Calculated properties

| Formula | Symmetry | Case | Theory | Result |
|---|---|---|---|---|
| TiW4Si10 | I4/mmm | Cr substituting for W (site 1 of 2), 12.5% Cr | r2SCAN | density of states within about 0.4 eV of the Fermi level 0.193 states/eV per atom |
| CaNi4Sn2 | I4/mcm | - | r2SCAN | density of states within about 0.4 eV of the Fermi level 0.650 states/eV per atom |
| W$_{2}$NCl$_{8}$ | P$\bar{1}$, triclinic | point defect C$_{\mathrm{N}}$, 1 in every 4 substituted | r²SCAN+rVV10 | density of states within about 0.4 eV of the Fermi level 0.420 states/eV per atom |
| La$_{2}$AuCu$_{4}$Sn$_{3}$ | C222, orthorhombic | point defect Li$_{\mathrm{Cu}}$ (site 1 of 3), 1 in every 12 substituted | r2SCAN | density of states within about 0.4 eV of the Fermi level 0.419 states/eV per atom |
| Mg$_{3}$RuPd$_{2}$Sn$_{3}$ | P$\bar{6}$2m, hexagonal | point defect Ga$_{\mathrm{Sn}}$, 1 in every 9 substituted | optB88-vdW | density of states within about 0.4 eV of the Fermi level 0.419 states/eV per atom |
| Ag$_{9}$Ge$_{2}$O$_{8}$I | C2/m, monoclinic | point defect Cl$_{\mathrm{O}}$ (site 3 of 3), 1 in every 16 substituted | r2SCAN | density of states within about 0.4 eV of the Fermi level 0.053 states/eV per atom |
| NaCl-type InAs | - | point defect Pb$_{\mathrm{In}}$, 1 in every 16 substituted | LDA | density of states within about 0.4 eV of the Fermi level 0.528 states/eV per atom |
| MnFePd3Ni3 | P4mm | neutral Pd-on-Fe antisite, 32-atom cell | r2SCAN | density of states within about 0.4 eV of the Fermi level 0.658 states/eV per atom; spin polarisation near the Fermi level -52.73 %; net spin moment of the cell 37.9 μB; largest spin moment on one atom 4.112 μB |
| Hf$_{2}$S | P$\bar{3}$m1, trigonal | - | r2SCAN | density of states within about 0.4 eV of the Fermi level 0.281 states/eV per atom; shear modulus (Hill average) 66.98 GPa; Young's modulus (Hill average) 173.1 GPa; elastic constant C11 217.9 GPa; elastic constant C12 93.27 GPa; elastic constant C13 100.7 GPa |
| V5P3 | P63/mcm | neutral V interstitial, 32-atom cell | PBEsol | density of states within about 0.4 eV of the Fermi level 0.813 states/eV per atom |
| CuAl2-type FeGe$_{2}$ | - | point defect Sn$_{\mathrm{Fe}}$, 1 in every 8 substituted | PBEsol | density of states within about 0.4 eV of the Fermi level 0.583 states/eV per atom; spin polarisation near the Fermi level -15.82 %; net spin moment of the cell 4.968 μB; largest spin moment on one atom 1.599 μB |
| La$_{4}$Zr$_{3}$TiSi$_{4}$ | I$\bar{4}$2m, tetragonal | - | vdW-DF2 | density of states within about 0.4 eV of the Fermi level 1.231 states/eV per atom |